First-principles data

PBEsol predicts that MgYNi2Bi2 (P-3m1) (remark: without LO-TO splitting) has a highest Γ-point phonon frequency of 245 1/cm. PET-OMat-S (machine-learned potential) gives In3Al2P2Sb3 (R3m) (+1.5% uniaxial strain along [1-100]) (remark: without LO-TO splitting) a highest Γ-point phonon frequency of 398 1/cm.